First-principles data

RuCu8Al3 (P3m1, no. 156), point defect Ru(Cu)⁰ (site 1 of 8), 36-atom supercell, referenced to the pure elements
functional: r2SCAN+SOC
remark: doubtful: it includes the strain energy of another functional's geometry
defect formation enthalpy ΔHf: 0.24 eV

Sc3InAl2N6 (P2/m, no. 10), point defect V(N)⁰ (next to 4 Al and 2 Sc), 24-atom supercell, referenced to the pure elements
functional: r²SCAN
defect formation enthalpy ΔHf: 4.06 eV

Cs2NiP2S6 (P21/c, no. 14), point defect S(P)⁰, 44-atom supercell, referenced to the pure elements
functional: GGA-PBEsol
defect formation enthalpy ΔHf: 2.42 eV

ZrTaC2 (P3m1, no. 156), point defect V(Zr)⁰ (site 3 of 3), 36-atom supercell, referenced to the pure elements
functional: r2SCAN+SOC
defect formation enthalpy ΔHf: 7.63 eV

Co5NiS8 (I-4m2, no. 119), point defect V(Co)⁰ (6-fold site), 28-atom supercell, referenced to the pure elements
functional: GGA-PBEsol
defect formation enthalpy ΔHf: 2.56 eV

Cs2PdAuO4 (Amm2, no. 38), point defect Pd(i)⁰, 32-atom supercell, referenced to the pure elements
functional: r2SCAN+SOC
remark: doubtful: it includes the strain energy of another functional's geometry
defect formation enthalpy ΔHf: 0.37 eV

double perovskite Sr2CoNbO6 (Fm-3m, no. 225), point defect Nb(Co)⁰, 40-atom supercell, referenced to the pure elements
functional: GGA-PBEsol
remark: doubtful
defect formation enthalpy ΔHf: -3.89 eV

Rb2LaBiS4 (P2/m, no. 10), point defect V(S)⁰ (next to 2 Bi and 1 La), 32-atom supercell, referenced to the pure elements
functional: HSE
defect formation enthalpy ΔHf: 2.82 eV